With transition-state theory on optB88-vdW//r2SCAN+rVV10, we obtain for Co(CO)3(NO) adsorbed on a full inhibitor layer of butanethiol (bound by BuSH → C4H9S* + ½ H2; 5.6 per nm²) on clean TiN(100) (1.78 nm² supercell, gas pressure 10 Pa) (remark: not checked against measurements; its electronic state is in doubt; the reference layer relaxed to a lower form; with estimated vibrations) a log10(equilibrium coverage) of the molecularly adsorbed species at 250 °C, as a fraction of sites and with reactions neglected of -10.1. With transition-state theory on optB88-vdW//r2SCAN+rVV10, we obtain for HfCl4 adsorbed on a full inhibitor layer of butyltrihydroxysilane (bound by Si(nBu)(OH)3 → SiC4H11O3* + ½ H2; 5.4 per nm²) on bare (111) face of copper (1.48 nm² supercell, gas pressure 10 Pa) (remark: not checked against measurements; the reference layer relaxed to a lower form; with estimated vibrations) a log10(equilibrium coverage) of the molecularly adsorbed species at 250 °C, as a fraction of sites and with reactions neglected of -9.8.